Simulation summary

| compound | symmetry | case | method | result |
|---|---|---|---|---|
| rhombohedral BaTiO3 | R3m | temperature: 300, bands: hse06, carriers: holes, doping: 19 | phonons at Γ and the response to a field (r2SCAN) | static permittivity, as AMSET was given it 38.8; polar phonon's effective energy 79 meV |
| NiZrVN2 | #107 | - | DFT (r2SCAN) | largest atomic moment 1.46 μB; magnetisation 0.00 T; size of the spin polarisation at Fermi level 0.0 %; lead of parallel spins over the best other order -130 meV per magnetic atom |
| Cs3CuTeS9 | Cmce | - | hybrid DFT (HSE06) | calculated band gap 2.36 eV |
| CdGeO3 ilmenite | #148 | - | an independent-particle absorption spectrum (r2SCAN, shifted to HSE06's gap) | birefringence at 589 nm 0.019; refractive index at 589 nm 2.01; calculated height of the onset of absorption above the band gap 0.30 eV |